First-principles data

With GGA-PBE, we obtain for CaCdAsBr (Pmm2, orthorhombic) a formation energy of -0.90 eV per atom.
With rSCAN, we obtain for Na2Cd3Te4 (P-43m, cubic) a formation energy of -0.69 eV per atom.